GGA-PBE gives the point defect Bᵢ (q = 0) in ordered NbS₀.₅Se₁.₅ [No. 156] (vs. pure elements, 24 atoms/cell) (remark: doubtful: it includes the strain energy of another functional's geometry) an E_form of 0.62 eV. SevenNet-0+D3(BJ) (machine-learned potential) gives the point defect V(S) (q = 0) in InGa₃Se₃S [No. 156] ((0001) biaxial strain ε = +2% (indexed on the ordered crystal's axes), 32 atoms per cell, elemental reference states) an E_form of 2.43 eV. rev-vdW-DF2 predicts that a neutral Li interstitial in SnSi3Ge4 [P1] (32-atom cell, from the pure elements) (remark: doubtful: it includes the strain energy of another functional's geometry) has an E_form of -0.06 eV. PET-OMat-S (machine-learned potential) predicts that the point defect V(Mg) (q = 0) (site 6 of 7) in CaMg₁₄Mn [No. 38] (vs. pure elements, 32 atoms/cell) has an E_form of 0.68 eV. GGA-PBEsol predicts that the point defect V(Co) (q = 0) (site 2 of 2) in RuCoNi₂Ge₄ [No. 6] (vs. pure elements, 32 atoms/cell) has an E_form of 1.12 eV. GGA-PBE predicts that a neutral Ti vacancy in Li2TiO3 [Immm] (30-atom cell, from the pure elements) (remark: doubtful: it includes the strain energy of another functional's geometry) has an E_form of 14.18 eV. r²SCAN predicts that the point defect Si(Sn) (q = 0) in ordered Si₀.₅Ge₀.₂₅Sn₀.₂₅ [No. 115] (vs. pure elements, 32 atoms/cell) (remark: doubtful: it includes the strain energy of another functional's geometry) has an E_form of -0.37 eV. rev-vdW-DF2 predicts that the point defect S(Mo) (q = 0) (next to 6 Se) in W₂Mo₂S₃Se₅ [No. 156] (vs. pure elements, 36 atoms/cell) (remark: doubtful: it includes the strain energy of another functional's geometry) has an E_form of 4.78 eV. DFT-LDA predicts that the point defect V(F) (q = 0) (2-fold site) in Y₃SiF₅ [No. 189] (vs. pure elements, 27 atoms/cell) (remark: doubtful: it includes the strain energy of another functional's geometry) has an E_form of 5.98 eV. PBE+D3(BJ) gives the point defect V(Pb) (q = 0) (site 2 of 2) in MgPb₃I₈ [No. 10] (vs. pure elements, 24 atoms/cell) an E_form of 3.34 eV. GGA-PBE gives a neutral Ge-on-Ga antisite (next to 1 Ga and 3 Te) in CaGa2GeTe [P63mc] (30-atom cell, from the pure elements) an E_form of 1.07 eV. r²SCAN gives the point defect V(N) (q = 0) in Hf₂TiCN₂ [No. 139] (vs. pure elements, 30 atoms/cell) an E_form of 3.88 eV. GGA-PBE gives the point defect W(Ge) (q = 0) in WMoGeSi₃ [No. 99] (vs. pure elements, 24 atoms/cell) an E_form of 2.77 eV. r2SCAN+D3(BJ)-ATM predicts that the point defect V(Mo) (q = 0) in KMo₃Se₃ [No. 176] (vs. pure elements, 28 atoms/cell) (remark: doubtful) has an E_form of 2.33 eV. GGA-PBEsol gives the point defect V(Sn) (q = 0) (next to 4 Sn) in ordered Sn₀.₅Ge₀.₅ [No. 156] (32-atom supercell, Sn-rich conditions) an E_form of 0.99 eV. GGA-PBEsol gives the point defect Heᵢ (q = 0) in Ge₅C [No. 156] (24-atom supercell, Ge-rich conditions) an E_form of 0.81 eV. SCAN gives the point defect N(C) (q = 0) (site 1 of 2) in Nb₄C₃N [No. 42] (vs. pure elements, 24 atoms/cell) (remark: doubtful: it includes the strain energy of another functional's geometry) an E_form of -2.42 eV. PBE+D3 predicts that the point defect Liᵢ (q = 0) in GeSi₂O₆ [No. 5] (vs. pure elements, 36 atoms/cell) (remark: doubtful: it includes the strain energy of another functional's geometry) has an E_form of -0.37 eV. GGA-PBEsol gives a neutral Cl vacancy (5-fold site) in Na6MnCl8 [Fm-3m] (30-atom cell, from the pure elements) an E_form of 4.08 eV. GGA-PBEsol gives the point defect V(N) (q = 0) (next to 6 Mo) in TiMoCN [No. 156] (vs. pure elements, 32 atoms/cell) an E_form of 2.95 eV. r²SCAN predicts that the point defect V(Ca) (q = 0) in SrCaAsI [No. 25] (vs. pure elements, 32 atoms/cell) has an E_form of 2.71 eV. r²SCAN gives a neutral Ga vacancy (site 5 of 6) in Ga6Al2P7As [P3m1] (48-atom cell, from the pure elements) an E_form of 4.70 eV. rev-vdW-DF2 predicts that the point defect V(F) (q = 0) (next to 4 Ba) in barium tetrafluorostannate (BaSnF₄) [No. 129] (vs. pure elements, 24 atoms/cell) has an E_form of 5.91 eV. GGA-PBEsol predicts that the point defect Al(In) (q = 0) in In₂GaAl₂P₅ [No. 8] (vs. pure elements, 30 atoms/cell) has an E_form of -0.71 eV. rVV10 gives a neutral C vacancy (site 6 of 6) in TaSiC2 [P3m1] (36-atom cell, from the pure elements) (remark: doubtful: it includes the strain energy of another functional's geometry) an E_form of 1.01 eV. GGA-PBE predicts that a neutral Au vacancy in ScAu3 [P63/mmc] (24-atom cell, Au-rich) has an E_form of 0.99 eV. MACE-MPA-0 (machine-learned potential) gives a neutral Y-on-Sc antisite (site 3 of 4) in Y3Sc4InN8 [Pm] (32-atom cell, from the pure elements) an E_form of 0.48 eV. MACE-MPA-0 (machine-learned potential) gives a neutral Mo-on-W antisite (next to 10 Si) in W3MoGeSi7 [Amm2] (24-atom cell, from the pure elements) an E_form of -0.44 eV. r²SCAN predicts that the point defect V(Si) (q = 0) (site 4 of 13) in Si₁₃C₃ [No. 6] (32-atom supercell, Si-rich conditions) (remark: doubtful: it includes the strain energy of another functional's geometry) has an E_form of 1.86 eV. GGA-PBEsol predicts that a neutral H interstitial in WMoSe2Te2 [P3m1] (24-atom cell, from the pure elements) (remark: doubtful: it includes the strain energy of another functional's geometry) has an E_form of 0.73 eV. GGA-PBE gives the point defect V(Zn) (q = 0) in a sheet of ZnGeCl₆ (vs. pure elements, 32 atoms/cell) an E_form of 5.19 eV. WC gives the point defect Hᵢ (q = 0) in SnGe₄Se₂Te₃ [No. 8] (vs. pure elements, 30 atoms/cell) (remark: doubtful: it includes the strain energy of another functional's geometry) an E_form of 1.36 eV.